- hexagonal VCr₂AlC₂ [P6₃/mmc]: r2SCAN shear modulus 121 GPa, Young's modulus 292 GPa
- trigonal Sn₂TaO₆ [P3̄]: r2SCAN+rVV10 density 7.36 g/cm³, energy above competing phases 145 meV/atom, cohesive energy 5.82 eV/atom
- cubic LaPdSb [F4̄3m]: HSE06 calculated least direct gap 1.34 eV
- tetragonal CrVOI₂ [P4₂/mmc]: HSE06 calculated band gap 1.5 eV
- monoclinic FeScAlCrTe₆ [P2₁/c]: r2SCAN+rVV10 formation energy -0.6 eV/atom
- hexagonal Cu₂NbO₃ [P6/mmm]: r2SCAN volume 13 Å³/atom
- Au2GaSi2 [Pmm2]: r2SCAN density 8.83 g/cm³, energy above competing phases 221 meV/atom, cohesive energy 3.68 eV/atom, states at Fermi level 0.33 per eV per atom
- tetragonal CoInSn₂ [I4/mmm]: r2SCAN net magnetic moment 0.0 μB/atom
- rhombohedral Ru₃B₄ [R3̄m]: r2SCAN volume 10 Å³/atom
- hexagonal BeWN₂ [P6₃mc]: HSE06 calculated least direct gap 2.02 eV
- trigonal Al₃C₂ [P3̄m1]: r2SCAN formation energy -0.2 eV/atom
- orthorhombic Sr₂FeAuS₄ [Pmm2]: r2SCAN volume 25 Å³/atom
- hexagonal Ni₂Sb₂Te₅ [P6̄m2]: r2SCAN+rVV10 density 6.70 g/cm³, energy above competing phases 129 meV/atom, cohesive energy 3.19 eV/atom, states at Fermi level 0.23 per eV per atom
- Cr2MnAs2 [C2/m]: r2SCAN+rVV10 net magnetic moment 0.0 μB/atom
- cubic Ru₃Ge₇ [Im3̄m]: r2SCAN bulk modulus 147 GPa
- Cu2MnWTe5 [P3]: r2SCAN+rVV10 density 7.29 g/cm³, energy above competing phases 69 meV/atom, cohesive energy 3.76 eV/atom, states at Fermi level 0.38 per eV per atom